{"compound": "monoclinic CdRuCl6", "space_group": "No. 12", "method": "r2SCAN+rVV10", "field gradient Vzz (Cd) [×10²¹ V/m²]": -5.24, "field gradient's asymmetry (Cd)": 0.11, "field gradient Vzz (Ru) [×10²¹ V/m²]": -20.8, "field gradient's asymmetry (Ru)": 0.00, "quadrupole coupling size (Ru) [MHz]": 232, "highest NQR line (Ru) [MHz]": 69.6}
{"compound": "Fr2TlInBr6", "space_group": "Fm-3m", "method": "r2SCAN+rVV10", "field gradient Vzz (Fr) [×10²¹ V/m²]": 0.00, "field gradient Vzz (Tl) [×10²¹ V/m²]": 0.00, "field gradient Vzz (In) [×10²¹ V/m²]": 0.00, "field gradient Vzz (Br) [×10²¹ V/m²]": 26.4, "field gradient's asymmetry (Br)": 0.00, "quadrupole coupling size (Br) [MHz]": 197}
{"compound": "Ca2Zn2Ga", "space_group": "C2/m", "method": "r2SCAN", "field gradient Vzz (Ga) [×10²¹ V/m²]": 5.50, "field gradient's asymmetry (Ga)": 0.10, "quadrupole coupling size (Ga) [MHz]": 22.7, "highest NQR line (Ga) [MHz]": 11.4}
{"compound": "hexagonal SrAu2In", "space_group": "No. 194", "method": "r2SCAN", "field gradient Vzz (Sr) [×10²¹ V/m²]": -2.68, "field gradient's asymmetry (Sr)": 0.00, "quadrupole coupling size (Sr) [MHz]": 19.8, "highest NQR line (Sr) [MHz]": 3.29, "field gradient Vzz (In) [×10²¹ V/m²]": 14.9, "field gradient's asymmetry (In)": 0.00}